Within PBEsol ΔSCF on r²SCAN+rVV10 geometries, a surface O atom (bonded to 2 Hf, and to Hf of the adsorbate; 0.1 Å above the adsorbate-free surface's top heavy atom) beside intact adsorbed Hf(NMe2)4 on bare monoclinic HfO2(-111) (coverage 0.76 per nm²) (remark: its lab check passed, but had no case like this) is found to have a core-level O 1s binding energy (from the vacuum level of the adsorbate-free surface, calibrated to one measured line) of 534.99 eV and a core-level O 1s binding-energy shift (relative to the substrate's own line) of -0.66 eV.